First-principles data

According to v2-sregTM, Mn3FeAl4 in P4/mmm (+3% biaxial strain parallel to (110)) has a D(E) averaged from about 0.2 eV below to about 0.2 eV above EF of 0.701 states/eV per atom, a spin polarisation of the electronic states near the Fermi level of -29.86 % and a largest single-site spin moment (m_max) of 2.291 μ_B.
At the DFT-r2SCAN level, Ni3Sn in I4/mmm shows a D(E) averaged from about 0.2 eV below to about 0.2 eV above EF of 0.613 states/eV per atom, an avg. Fermi velocity vF of 4.133 10⁵ m/s, an orientationally averaged unscreened plasma frequency of 5.161 eV, a ħω_p,ab of 4.391 eV, an unscreened plasma frequency along c of 6.429 eV and a ρ0λ averaged over transport directions of 9.347 10⁻¹⁶ Ω m².
At the MS1 level, Ca5Mg in P-6m2 shows a D(E) averaged from about 0.2 eV below to about 0.2 eV above EF of 1.105 states/eV per atom.
According to DFT-PBEsol, CeAu2Cd in Fm-3m (remark: doubtful: the average over energy may be far from the value at the Fermi level itself, and can even change the other way) has a D(E) averaged from about 0.2 eV below to about 0.2 eV above EF of 2.002 states/eV per atom.
At the vdW-DF3-opt1 level, Au2In in Cmcm shows a D(E) averaged from about 0.2 eV below to about 0.2 eV above EF of 0.341 states/eV per atom.
At the HSE12s level, ordered Zr2.5Ti0.5Sn in I4/mmm shows a D(E) averaged from about 0.2 eV below to about 0.2 eV above EF of 0.854 states/eV per atom.
According to DFT-r2SCAN, ZrN in P-62m has a D(E) averaged from about 0.2 eV below to about 0.2 eV above EF of 0.666 states/eV per atom.
According to r2SCAN-L, TiAl2Si2 in P-3m1 (on the lattice of ScAl2Si2) has a D(E) averaged from about 0.2 eV below to about 0.2 eV above EF of 0.534 states/eV per atom.
According to PBEsol+SOC, PdAgZnIn in F-43m has a D(E) averaged from about 0.2 eV below to about 0.2 eV above EF of 0.286 states/eV per atom and an avg. Fermi velocity vF of 12.23 10⁵ m/s.
According to DFT-PBEsol, TiVSi in P4/nmm (+2% axial strain in the [100] direction) has a D(E) averaged from about 0.2 eV below to about 0.2 eV above EF of 0.520 states/eV per atom, a strain energy per atom of -0.442 meV per atom and a uniaxial tensile stress (negative in compression) of -0.625 GPa.
According to GFN1-xTB (tight binding), Ge8SiC in Imm2 has a D(E) averaged from about 0.2 eV below to about 0.2 eV above EF of 0.058 states/eV per atom.
At the DFT-PBEsol level, WRh in Pmma shows a D(E) averaged from about 0.2 eV below to about 0.2 eV above EF of 0.700 states/eV per atom and an avg. Fermi velocity vF of 5.384 10⁵ m/s.
According to AM05, Ti2GeSi2 in Immm (constrained to the Ti2PtSi2 lattice) has a D(E) averaged from about 0.2 eV below to about 0.2 eV above EF of 0.685 states/eV per atom.
At the HSEsol level, Ir2Si3 in P-3m1 (constrained to the Co2Si3 lattice) shows a D(E) averaged from about 0.2 eV below to about 0.2 eV above EF of 0.134 states/eV per atom.
At the PBEsol+SOC level, W3Co in Pm-3n shows a D(E) averaged from about 0.2 eV below to about 0.2 eV above EF of 1.191 states/eV per atom, a largest single-site spin moment (m_max) of 0.873 μ_B and a largest orbital moment magnitude on any atom of 0.136 μ_B.
At the DFT (LDA) level, HfSeTe in P3m1 (+2.4% uniaxial strain along [11-20]) shows a D(E) averaged from about 0.2 eV below to about 0.2 eV above EF of 0.231 states/eV per atom.
According to DFT-PBEsol, MoAu2Cu in P4mm has a D(E) averaged from about 0.2 eV below to about 0.2 eV above EF of 0.554 states/eV per atom, a VRH shear modulus G of 50.54 GPa, an E_VRH of 139.8 GPa, an elastic constant C11 of 293.3 GPa, an elastic constant C12 of 155.5 GPa and an elastic constant C13 of 170.6 GPa.
At the mBEEF level, SrMgZnGa2 in I-4m2 (+0.75% biaxial strain parallel to (110)) shows a D(E) averaged from about 0.2 eV below to about 0.2 eV above EF of 0.413 states/eV per atom, a strain energy per atom of -0.650 meV per atom and a mean in-plane stress (negative in compression) of 0.889 GPa.
According to DFT-HSE06, La5Ag in P4/mmm (+1% biaxial strain parallel to (110)) has a D(E) averaged from about 0.2 eV below to about 0.2 eV above EF of 1.390 states/eV per atom, a strain energy per atom of 0.908 meV per atom and a mean in-plane stress (negative in compression) of 0.352 GPa.
At the LAK level, Sn2In2STe4 in P-3m1 shows a D(E) averaged from about 0.2 eV below to about 0.2 eV above EF of 0.050 states/eV per atom.
At the DFT-PBEsol level, Ni3Si in Fm-3m shows a D(E) averaged from about 0.2 eV below to about 0.2 eV above EF of 0.662 states/eV per atom and an avg. Fermi velocity vF of 4.533 10⁵ m/s.
According to rev-vdW-DF2+U, NdOs2Al2B in P4/mmm has a D(E) averaged from about 0.2 eV below to about 0.2 eV above EF of 0.897 states/eV per atom, a spin polarisation of the electronic states near the Fermi level of 54.75 % and a largest single-site spin moment (m_max) of 3.403 μ_B.
According to DFT (LDA), ZrTiAu in I4mm (constrained to the ZrTiPd lattice) (remark: doubtful: the average over energy may be far from the value at the Fermi level itself, and can even change the other way) has a D(E) averaged from about 0.2 eV below to about 0.2 eV above EF of 0.677 states/eV per atom.
At the DFT-PBEsol level, Ba2AuIn3 in Cm shows a D(E) averaged from about 0.2 eV below to about 0.2 eV above EF of 0.722 states/eV per atom.
At the N12-SX level, MgZr2Ti in P4/mmm shows a D(E) averaged from about 0.2 eV below to about 0.2 eV above EF of 0.513 states/eV per atom.
At the rSCAN level, RuSi in Pnma shows a D(E) averaged from about 0.2 eV below to about 0.2 eV above EF of 0.641 states/eV per atom.
At the DFT-HSE06 level, BaMgPd2 in R-3m shows a D(E) averaged from about 0.2 eV below to about 0.2 eV above EF of 0.338 states/eV per atom, an avg. Fermi velocity vF of 6.784 10⁵ m/s, a VRH shear modulus G of 19.92 GPa, an E_VRH of 51.46 GPa, an elastic constant C11 of 77.16 GPa and an elastic constant C12 of 28.69 GPa.
At the DFT-r2SCAN level, Zr5TaIr2 in P-4m2 shows a D(E) averaged from about 0.2 eV below to about 0.2 eV above EF of 1.068 states/eV per atom.
According to LAK, MgYPd2 in Fm-3m has a D(E) averaged from about 0.2 eV below to about 0.2 eV above EF of 0.520 states/eV per atom and an avg. Fermi velocity vF of 7.095 10⁵ m/s.
At the DFT-r2SCAN level, Sc3ZnO in Pm-3m shows a D(E) averaged from about 0.2 eV below to about 0.2 eV above EF of 0.423 states/eV per atom, an orientationally averaged unscreened plasma frequency of 3.024 eV and a ρ0λ averaged over transport directions of 19.75 10⁻¹⁶ Ω m².
At the DFT-HSE06 level, InAs in I4/m (remark: doubtful) shows a D(E) averaged from about 0.2 eV below to about 0.2 eV above EF of 0.406 states/eV per atom.
According to DFT (LDA), Si4GeSn3 in P2 has a D(E) averaged from about 0.2 eV below to about 0.2 eV above EF of 0.034 states/eV per atom.